Benchmark for LuFe2O4 (Pm)

Bulk modulus. Calculations give 166 GPa with r2SCAN+U. In the lab it is 170 GPa (M2 monoclinic Pm high-pressure form, powder, 298 K, high-pressure phase, extrapolated to zero pressure, synchrotron XRD).